PBEsol predicts that a neutral Ga-on-Ti antisite (14-fold site) in Ti6Ga2N [P4/mmm, No. 123] (36-atom cell) has a DOS within ~0.4 eV of EF of 1.022 states/eV per atom.
OFR2 predicts that O on the N site in Sc8ZrN6 [R-3, No. 148] (16.7% O) (remark: doubtful: the average over energy may be far from the value at the Fermi level itself, and can even change the other way) has a DOS within ~0.4 eV of EF of 0.435 states/eV per atom.
r2SCAN+SOC gives Pt on the Pd site (15-fold site) in V3Pd4 [Cmmm, No. 65] (1 in 16) a DOS within ~0.4 eV of EF of 0.854 states/eV per atom.
BEEF-vdW predicts that SrLa2Ni9 [R-3m, No. 166] has a DOS within ~0.4 eV of EF of 0.912 states/eV per atom, a spin polarisation near the Fermi level of -14.62 % and a largest local spin magnetic moment μ_spin of 0.194 Bohr magnetons.
HSE12s gives Ba2Pt3ZnSi4 [P-4m2, No. 115] a DOS within ~0.4 eV of EF of 0.385 states/eV per atom.
LDA predicts that Mo4InGeC2 [P-6m2, No. 187] has a DOS within ~0.4 eV of EF of 0.585 states/eV per atom.
BEEF-vdW gives Sc4PdPt17Bi2 [I4mm] a DOS within ~0.4 eV of EF of 0.523 states/eV per atom.
r²SCAN gives a neutral Pt-on-Y antisite in YRhPtSi2 [P4/nmm, No. 129] (40-atom cell) a DOS within ~0.4 eV of EF of 0.327 states/eV per atom.
HSE12s predicts that a neutral Sn vacancy in NbPt6Sn [P4/mmm] (32-atom cell) has a DOS within ~0.4 eV of EF of 0.290 states/eV per atom.
HSE06 predicts that a neutral Zn-on-Mg antisite in MgZn4 [C2/m] (30-atom cell) has a DOS within ~0.4 eV of EF of 0.265 states/eV per atom.
HSE06 gives Ta2Ag [P-1, No. 2] a DOS within ~0.4 eV of EF of 0.637 states/eV per atom.
HSE06 predicts that Mo substituting for Zr in 1T-ZrTe2 [P-3m1] (1 in 9) has a DOS within ~0.4 eV of EF of 0.175 states/eV per atom, a spin polarisation near the Fermi level of 18.62 %, a net magnetic moment of the simulation cell (spin only) of 2.827 Bohr magnetons and a largest local spin magnetic moment μ_spin of 2.357 Bohr magnetons.
PBEsol predicts that a neutral vacancy on the Al sublattice in Ti4AlSnC2 [P-6m2, No. 187] (32-atom cell) has a DOS within ~0.4 eV of EF of 0.522 states/eV per atom.
r²SCAN gives Sn on the Mg site in MgYZn4 [P6/mmm, No. 191] (1 in 6) a DOS within ~0.4 eV of EF of 0.413 states/eV per atom.
r²SCAN gives O substituting for N (site 4 of 6) in HfZr4MoN6 [P3m1] (1 in 24) a DOS within ~0.4 eV of EF of 0.409 states/eV per atom.
HSE06 gives Sr2YO3 [C2/m] a DOS within ~0.4 eV of EF of 0.203 states/eV per atom.